{"formula": "(001) monoclinic FeSrN₂ surface", "sg": "No. 14", "case": "12.3 Å thick", "xc": "PET-OMat-S (machine-learned potential)", "specific surface energy [J m-2]": 0.9}
{"formula": "(100) B11 AuTi surface", "sg": "No. 129", "case": "5.0 Å thick", "xc": "DFT (PBEsol)", "specific surface energy [J m-2]": 2.1}
{"formula": "(112̄0) trigonal SnPb₂STe₂ surface", "sg": "No. 156", "case": "8.8 Å thick", "xc": "hybrid DFT (HSE06)", "specific surface energy [J m-2]": 0.2}
{"formula": "(010) monoclinic Ag₂CaBa₂S₄ surface", "sg": "No. 12", "case": "4.0 Å thick", "xc": "hybrid DFT (HSE06)", "specific surface energy [J m-2]": 0.4}
{"formula": "PdNiCu2", "sg": "R-3m", "case": "(10-10) surface, 5.2 Å film", "xc": "WC", "remark": "doubtful: it includes the strain energy of another functional's geometry", "specific surface energy [J m-2]": 2.3}
{"formula": "(110) monoclinic Ca₈Sr₄Ba surface", "sg": "No. 12", "case": "15.5 Å thick", "xc": "hybrid DFT (HSE06)", "remark": "doubtful: it includes the strain energy of another functional's geometry", "specific surface energy [J m-2]": 0.5}
{"formula": "(110) tetragonal Mo₃WTa₂N₄ surface", "sg": "No. 99", "case": "8.5 Å thick", "xc": "hybrid DFT (HSE06)", "remark": "doubtful: it includes the strain energy of another functional's geometry", "specific surface energy [J m-2]": 2.3}
{"formula": "RbMnP", "sg": "P4/nmm", "case": "(101) surface, 14.5 Å film", "xc": "DFT (r2SCAN)", "specific surface energy [J m-2]": 0.4}
{"formula": "(110) tetragonal TiTe₄ surface", "sg": "No. 124", "case": "9.1 Å thick", "xc": "DFT (r2SCAN)", "specific surface energy [J m-2]": 0.1}
{"formula": "(100) tetragonal CuAgSb surface", "sg": "No. 129", "case": "12.5 Å thick", "xc": "r²SCAN+SOC", "specific surface energy [J m-2]": 0.7}
{"formula": "(112̄0) rhombohedral PdCoGe₂Si₂ surface", "sg": "No. 160", "case": "5.9 Å thick", "xc": "MACE-MPA-0 (machine-learned potential)", "specific surface energy [J m-2]": 1.0}
{"formula": "(100) tetragonal SnCu₂Au₂Sb surface", "sg": "No. 107", "case": "6.2 Å thick", "xc": "DFT (PBEsol)", "specific surface energy [J m-2]": 0.9}
{"formula": "(010) monoclinic FeSeS surface", "sg": "No. 14", "case": "11.0 Å thick", "xc": "r²SCAN+rVV10", "specific surface energy [J m-2]": 1.5}
{"formula": "(112̄0) trigonal CuAcTeO₆ surface", "sg": "No. 149", "case": "7.8 Å thick", "xc": "MACE-MPA-0 (machine-learned potential)", "specific surface energy [J m-2]": 0.8}
{"formula": "Mn3Si4", "sg": "I4/mmm", "case": "(101) surface, 8.5 Å film", "xc": "DFT (PBEsol)", "specific surface energy [J m-2]": 2.7}
{"formula": "(100) triclinic SnNi₈As₂ surface", "sg": "No. 2", "case": "12.3 Å thick", "xc": "DFT (PBEsol)", "specific surface energy [J m-2]": 1.6}
{"formula": "Zr3Te", "sg": "P4/mmm", "case": "(110) surface, 10.5 Å film", "xc": "SevenNet-0 (machine-learned potential)", "specific surface energy [J m-2]": 0.9}
{"formula": "(110) monoclinic PdPtTe₄ surface", "sg": "No. 12", "case": "11.9 Å thick", "xc": "BEEF-vdW", "remark": "doubtful: it includes the strain energy of another functional's geometry", "specific surface energy [J m-2]": 0.7}
{"formula": "(100) tetragonal AlIr₂HfSr surface", "sg": "No. 119", "case": "17.0 Å thick", "xc": "optB88-vdW", "remark": "doubtful: it includes the strain energy of another functional's geometry", "specific surface energy [J m-2]": 1.7}
{"formula": "IrAu8", "sg": "I4/mmm", "case": "(110) surface, 6.1 Å film", "xc": "DFT (r2SCAN)", "specific surface energy [J m-2]": 1.1}
{"formula": "Ti2NAs", "sg": "R3m", "case": "(11-20) surface, 7.8 Å film", "xc": "DFT (r2SCAN)", "specific surface energy [J m-2]": 1.8}
{"formula": "(100) tetragonal CoUP₂ surface", "sg": "No. 129", "case": "3.6 Å thick", "xc": "DFT (PBEsol)", "specific surface energy [J m-2]": 1.7}
{"formula": "(100) tetragonal PbSe₂ surface", "sg": "No. 140", "case": "9.6 Å thick", "xc": "hybrid DFT (HSE06)", "remark": "doubtful: it includes the strain energy of another functional's geometry", "specific surface energy [J m-2]": 0.3}
{"formula": "(010) orthorhombic PtCaSi surface", "sg": "No. 62", "case": "6.5 Å thick", "xc": "r²SCAN+SOC", "remark": "doubtful: it includes the strain energy of another functional's geometry", "specific surface energy [J m-2]": 1.1}
{"formula": "BaBePH", "sg": "P3m1", "case": "(11-20) surface, 6.0 Å film", "xc": "DFT (PBEsol)", "specific surface energy [J m-2]": 0.7}
{"formula": "(001) orthorhombic IrV₁₁ surface", "sg": "No. 71", "case": "18.7 Å thick", "xc": "r²SCAN+SOC", "remark": "doubtful: it includes the strain energy of another functional's geometry", "specific surface energy [J m-2]": 2.9}
{"formula": "(110) monoclinic Sn₂Ag₄La₃Ge₂ surface", "sg": "No. 12", "case": "12.9 Å thick", "xc": "DFT (PBEsol)", "specific surface energy [J m-2]": 1.2}
{"formula": "(010) monoclinic VTi₃C₂N₂ surface", "sg": "No. 8", "case": "7.4 Å thick", "xc": "WC", "remark": "doubtful: it includes the strain energy of another functional's geometry", "specific surface energy [J m-2]": 3.3}
{"formula": "CsVI3", "sg": "P63/mmc", "case": "(10-10) surface, 6.9 Å film", "xc": "hybrid DFT (HSE06)", "remark": "not the ground state", "specific surface energy [J m-2]": 0.1}
{"formula": "Ba2Pd6AlSb", "sg": "R-3m", "case": "(11-20) surface, 6.8 Å film", "xc": "DFT (r2SCAN)", "remark": "doubtful: the cells may differ in a second way, such as a distortion that only some of them made, so their differences needn't come from the stated change", "specific surface energy [J m-2]": 0.8}
{"formula": "RuPd5GeSi2", "sg": "Amm2", "case": "(110) surface, 3.5 Å film", "xc": "PET-OMAD-S (machine-learned potential)", "specific surface energy [J m-2]": 1.7}
{"formula": "(100) monoclinic Al₈Mo₂W surface", "sg": "No. 12", "case": "9.0 Å thick", "xc": "DFT (r2SCAN)", "specific surface energy [J m-2]": 2.4}